DFT results

Compound; Space group; Method; Remark; Mixing enthalpy with respect to R3̄m Ba₂SrV₂O₈ and R3̄m SrPb₂V₂O₈ [meV/atom]
BaSrPbV2O8; R3m; PET-MAD-S 1.6+D3(BJ) (machine-learned potential); doubtful: the cell and its end members may not have kept one structure; -3.028